* amorphous mixed oxide of indium, gallium and zinc in the atomic proportions 3:1:1, O atom (neighbours In at 2.01 Å (which has 5 O), In at 2.06 Å (5 O), In at 2.08 Å (6 O); 2.86 Å from the defect) at an O vacancy holding one H (charge +1; as H on metal; the missing O was bonded to 3 In; nearest metals In at 2.0 Å, In at 2.1 Å, In at 2.2 Å, In at 3.2 Å and Ga at 3.6 Å): LAK on r²SCAN geometries (remark: such values missed their lab check; a learned potential made the glass) quadrupole coupling C_Q of ¹⁷O 4.03 MHz, field-gradient asymmetry η 0.70